Cu2CdSiS2TeSe (P1) by MACE-MPA-0 (machine-learned potential) => shear modulus (Hill average) 21.13 GPa, Young's modulus (Hill average) 56.38 GPa, highest zone-centre vibration of the computed cell 424.9 cm⁻¹, energy of mixing from Cu2CdSiS2Se2 and Cu2CdSiS2Te2 in the C2 structure 5.882 meV/atom, Poisson's ratio (Hill average) 0.334, longitudinal speed of sound in a polycrystal 4.152 km/s
ordered AlP0.8As0.2 (I-4m2) by HSE06 hybrid DFT => calculated smallest direct gap 2.350 eV
Zn2Hg2SeTe3 (P3m1), -2.4% biaxial strain in the (10-10) plane, other dimensions held by PET-MAD-S 1.6 (machine-learned potential) (remark: without LO-TO splitting) => highest zone-center phonon 204 cm⁻¹
CdAt3 (C2) by DFT-LDA (remark: without LO-TO splitting) => highest zone-center phonon 144 cm⁻¹
AlBPSb (P3m1), (0001) biaxial strain, ε = +2% by r2SCAN+D3(BJ) => energy relative to the unstrained cell 10.30 meV/atom, mean in-plane stress, positive in tension 4.305 GPa
Hg3CdZnSTe4 (Cm) by r2SCAN meta-GGA => mean distance from Cd to its 4 nearest neighbours 2.764 Å, mean distance from Zn to its 4 nearest neighbours 2.658 Å
Pt3TeS4Se (R3) by SOGGA (remark: doubtful: it includes the strain energy of another functional's geometry) => formation energy -0.39 eV per atom
Ru5TaSi4 (P4/mmm), (110) plane strained biaxially by +1.5%, remaining dimensions unchanged by SevenNet-0 (machine-learned potential) => lowest optical phonon at the zone centre (negative if imaginary) 32.72 cm⁻¹
HfMo2Si6 (C222) by r2SCAN meta-GGA => volume 14.2 Å³ per atom
Cd6TeS4Se (Cm) by r2SCAN meta-GGA => lowest optical phonon at the zone centre (negative if imaginary) 37.32 cm⁻¹, mean electronic relative permittivity 5.947, long-wavelength refractive index (mean over directions) 2.439
ordered ZnTe0.25Se0.75 (Pm-3m) by AM05 => volume 19.5 Å³ per atom
NiIrW6 (Pm-3) by MACE-MPA-0 (machine-learned potential) => shear modulus (Hill average) 114.5 GPa, Young's modulus (Hill average) 307.5 GPa, elastic constant C11 521.5 GPa, elastic constant C12 228.3 GPa, elastic constant C44 96.97 GPa, Poisson's ratio (Hill average) 0.343
InGaAl2P3Sb (Cm) by PET-OMat-S (machine-learned potential) => longitudinal speed of sound in a polycrystal 5.353 km/s, transverse speed of sound in a polycrystal 3.032 km/s, elastic Debye temperature 347.2 K
CuRb2Sc3O6 (C2/m) by GGA-PBEsol (remark: doubtful: it relaxed to a cell whose proportions differ from the given one's by over 8%) => electron effective mass 0.54 electron masses
BeZnO2 (I-42d), +0.5% biaxial strain in the (100) plane by r2SCAN meta-GGA => lattice constant c 7.972 Å, density 4.878 g/cm³, mean distance to the nearest neighbour 1.741 Å, shortest distance from Be to its first shell of neighbours 1.663 Å, longest distance from Be to its first shell of neighbours 1.666 Å, strain normal to the (100) plane -0.528 %
Co4Zn (I4/m), at 4 GPa by GGA-PBEsol (remark: without LO-TO splitting) => highest zone-center phonon 283 cm⁻¹
BiN2F5 (Immm) by PBEsol+D3 (remark: doubtful: it relaxed to a cell whose proportions differ from the given one's by over 8%) => volume 15.5 Å³ per atom
GaAlSrGe2O8 (P3) by WC (remark: doubtful: it includes the strain energy of another functional's geometry) => formation energy -2.20 eV per atom
InZr4B2Se (P-6m2) by r2SCAN meta-GGA => resistivity from phonons at 300 K (in the basal plane) 32.62 μΩ cm, resistivity from phonons at 300 K (along c) 336.7 μΩ cm, electrons' mean free path at 300 K 4.400 nm
W3Mn (Fm-3m) by RPA@PBEsol (remark: doubtful: it includes the strain energy of another functional's geometry) => formation energy 0.14 eV per atom
Sn4Ni3 (C2/m) by r2SCAN meta-GGA => shortest distance from Sn to its first shell of neighbours 2.533 Å, longest distance from Sn to its first shell of neighbours 2.945 Å
HfFe5 (P2/m) by GGA-PBEsol (remark: doubtful: it relaxed to a cell whose proportions differ from the given one's by over 8%) => magnetic moment 1.62 μB per atom
ordered AlP0.5Sb0.5 (P-4m2), (110) biaxial strain, ε = +2% by B3LYP => calculated band gap 1.80 eV
Al2CdSeTe3 (P1) by HISS+SOC => electron effective mass 0.22 electron masses